Calculated properties

Q: What does MACE-MPA-0 (machine-learned potential) give for monoclinic ordered W$_{0.5}$Mo$_{0.5}$ (No. 11)?
A: The cell volume per atom is 16 Å^3/atom.

Task: estimate the MACE-MPA-0 (machine-learned potential) result for orthorhombic ordered GeTe$_{0.5}$Se$_{0.5}$ (No. 26) (remark: doubtful: it includes the strain energy of another functional's geometry).
Answer: E$_{form}$ -0.1 eV/atom